Calculations on Pd4Ba2Ge3As (#115) with r2SCAN yield an As quadrupolar coupling magnitude of 96.0 MHz and a highest As NQR frequency of 48.0 MHz.
Calculations on SnAl3Ca2 (#166) with r2SCAN yield a Fermi-level density of states g(EF) in the presence of SOC of 0.39 per eV per atom.
Calculations on Mo6V5Ta (#71) with r2SCAN yield a CIE 1976 lightness of 82, a CIELAB red-green coordinate a* of -2, a CIE 1976 b* coordinate of 2 and a C*ab of 3.
With r2SCAN, we obtain for Ga4Pd2Hf3 (#12) a Fermi-level density of states g(EF) in the presence of SOC of 0.63 per eV per atom.
With r2SCAN, we obtain for Ag4Ca4Ba3 (#71) a 450 nm reflectance of 41 %, a 550 nm reflectance of 66 %, a 633 nm reflectance of 70 % and a 650 nm reflectance of 71 %.
With r2SCAN, we obtain for C14 Laves phase Re2Tm a formation enthalpy of -0.34 eV atom⁻¹.
Calculations on CaPd3P (Aea2) with r2SCAN yield a ρλ along the worst axis of 31.4 ×10⁻¹⁶ Ω m².
With r2SCAN + spin-orbit coupling, we obtain for CrVF5 (C2/c) an orbital magnetic moment of chromium with spins along [0.09 0 1] of -0.035 Bohr magnetons, an orbital magnetic moment of vanadium with spins along [0.09 0 1] of -0.009 Bohr magnetons, a m_orb(Cr) for M ∥ b of -0.027 Bohr magnetons and a m_orb(V) for M ∥ b of -0.041 Bohr magnetons.
With r2SCAN, we obtain for Sn2Zn2CaSr (#164) a ρλ along the worst axis of 369 ×10⁻¹⁶ Ω m².
With r2SCAN, we obtain for Bi2RhSc6 (#189) a Sc 3d orbital occupancy per atom of 1.8, a Sc 3d-band center vs. EF (occupied states) of -1.67 eV, a Rh 4d orbital occupancy per atom of 8.4, a Rh 4d-band center vs. EF (occupied states) of -2.92 eV, a Bi 6s orbital occupancy per atom of 1.7 and a Bi 6s-band center vs. EF (occupied states) of -11.64 eV.
With r2SCAN, we obtain for Sr3Ta2O8 (R-3m) a conduction-band effective mass parallel to the ab plane of 0.41 m_e and an electron effective mass along c of 0.54 m_e.
With r2SCAN+rVV10, we obtain for Au2CeCs2Se4 (#12) a nearest-neighbour Au–Se distance of 2.55 Å, a nearest-neighbour Ce–Se distance of 2.91 Å and a nearest-neighbour Cs–Se distance of 3.55 Å.